Simulation summary

Calculations on Ca2PH (P-3m1) with PET-MAD-S 1.6 (machine-learned potential) yield a cell volume per atom of 23.7 A^3/atom.
With GFN1-xTB (tight binding), we obtain for Al6P5As (P-4m2) a C44 of 47.06 GPa, a polycrystalline Poisson's ratio ν (Hill average) of 0.278, an empirically estimated Vickers hardness of 5.459 GPa, a v_L (polycrystal) of 6.826 km s⁻¹, a transverse wave speed c_T in a polycrystalline solid of 3.784 km s⁻¹ and a Debye temperature Θ_D from the average sound velocity of 451.6 K.
With rSCAN, we obtain for VRuIrGa (F-43m) a cell volume per atom of 13.6 A^3/atom.
With PET-OMat-S (machine-learned potential), we obtain for Ru3AgNi2 (P3m1) a cell volume per atom of 13.6 A^3/atom.